{"formula": "rutile magnesium fluoride", "sg": "P42/mnm", "case": "interstitial Zn atom (Zn_i)", "xc": "hybrid DFT (HSE06)", "remark": "the guest may have taken a host atom's site", "r_min(Zn–F), charge state q = +2 [Å]": 1.84}